Computed values

crystal & system & functional & remark & adsorption energy E_ads (negative = exothermic) [eV] \\
\hline
CF₃CH₂OH adsorbed on silanol-terminated α-cristobalite SiO₂(101), 4.9 single (non-geminal) silanols per nm² & undissociated, 0.61 molecules/nm² & RPBE-D3//r²SCAN+rVV10 & the same calculation in r2SCAN+rVV10 missed its lab check & -0.57 \\